CaLa<sub>6</sub>Te<sub>8</sub> (#139), neutral native Ca interstitial (Ca<sub>i</sub>), relative to the pure elements, supercell of 30 atoms by mBEEF (remark: doubtful: it includes the strain energy of another functional's geometry) -> ΔE<sub>f</sub> -1.12 eV
La4Ni3O8 (Fmmm), P substituting for O (site 1 of 3), 1 in 16 by HSE06 hybrid DFT -> density of electronic states g(E) within roughly 0.4 eV on either side of the Fermi level 0.061 states/eV per atom, DOS spin polarization near E<sub>F</sub> 39.99 %, maximum spin magnetic moment on a single atom 0.986 Bohr magnetons
rubidium tetrabromoaurate(III) (#14), (001) surface, film 4.4 angstroms in thickness by HSE06 hybrid DFT -> valence band maximum below the vacuum level 7.28 eV
GeSi<sub>11</sub> (#21), As-for-Ge substitution (As<sub>Ge</sub>), sublattice concentration 1/4 by r2SCAN+rVV10 (remark: doubtful: it includes the strain energy of another functional's geometry) -> substitution energy E<sub>sub</sub> 0.39 eV
ZrCuGeAs (#129) by DFT (PBEsol) -> density of electronic states g(E) within roughly 0.4 eV on either side of the Fermi level 0.180 states/eV per atom
VCdI4 (C2/m), sheet, 2 layers by HSE12s -> CBM depth below vacuum 3.88 eV
In<sub>5</sub>Al<sub>2</sub>Sb<sub>7</sub> (#44), Sn-for-Sb substitution (Sn<sub>Sb</sub>) (site 3 of 4), sublattice concentration 1/14 by PBEsol+D3(BJ) (remark: doubtful: it includes the strain energy of another functional's geometry) -> substitution energy E<sub>sub</sub> 0.61 eV
TiMo<sub>3</sub>Se<sub>7</sub>Te (#1), Bi-for-Se substitution (Bi<sub>Se</sub>) (site 3 of 7), sublattice concentration 1/14 by optB88-vdW (remark: doubtful: it includes the strain energy of another functional's geometry) -> substitution energy E<sub>sub</sub> 1.95 eV
GaSiO<sub>3</sub> (#162) by HSE06+BSE -> refractive index n at 589 nm with electron-hole interaction 1.879
IrMnO4 (I41md) by DFT (PBEsol) -> density of electronic states g(E) within roughly 0.4 eV on either side of the Fermi level 0.447 states/eV per atom, maximum spin magnetic moment on a single atom 2.226 Bohr magnetons
Ca<sub>2</sub>Zn<sub>6</sub>Si<sub>3</sub> (#157) by r2SCAN meta-GGA -> density of electronic states g(E) within roughly 0.4 eV on either side of the Fermi level 0.210 states/eV per atom
SrAlVO<sub>5</sub> (#15), neutral O monovacancy (v<sub>O</sub>) (3-fold site), periodic cell with 32 atoms by HSE06 hybrid DFT -> average nearest-neighbor outward relaxation at the defect site 0.481 angstrom, maximum change in position of a host atom 0.558 angstrom
Pb7Se5Te2 (C2/m), In substituting for Pb (site 1 of 4), 1 in 21 by DFT-LDA (remark: doubtful: it includes the strain energy of another functional's geometry) -> substitution energy E<sub>sub</sub> 0.42 eV
TiNbMo<sub>2</sub> (#216), neutral Nb on the Ti site (Nb<sub>Ti</sub>), periodic cell with 32 atoms by HSE12s -> density of electronic states g(E) within roughly 0.4 eV on either side of the Fermi level 0.894 states/eV per atom
Ta<sub>2</sub>Ru<sub>5</sub>Rh (#38) by HSE06 hybrid DFT -> density of electronic states g(E) within roughly 0.4 eV on either side of the Fermi level 0.717 states/eV per atom, excess enthalpy over a mechanical mixture of P63/mmc TaRh<sub>3</sub> and P63/mmc TaRu<sub>3</sub> -13.22 meV/atom
In2SSeTe (Cm), sheet, 1 layer by TASK -> calculated bandgap 0.40 eV